| formula | symmetry | theory | average imaginary part of the interband relative permittivity (800–2500 nm) |
|---|---|---|---|
| Ti₄Fe₃Cu | P4/mmm | r2SCAN meta-GGA | 29 |
| CaNi2Si3 | C2/m | r2SCAN meta-GGA | 36 |
| Mn₂TaAl | P4/mmm | r2SCAN meta-GGA | 31 |
| ScRhP | P-62m | r2SCAN meta-GGA | 17 |
| VRhIrPt | Pmmm | r2SCAN meta-GGA | 48 |
| YZrAs | I4/mmm | r2SCAN meta-GGA | 29 |
| TaPt3Al2 | P4/mmm | r2SCAN meta-GGA | 33 |
| ScZrPd3 | C2/m | r2SCAN meta-GGA | 32 |
| Zr2PdSi2 | C2/m | r2SCAN meta-GGA | 33 |
| UCoGe | P6₃/mmc | r2SCAN meta-GGA | 28 |
| C40 TaSi₂ | - | r2SCAN meta-GGA | 15 |
| Ti₄NbRu₅ | P4/mmm | r2SCAN meta-GGA | 28 |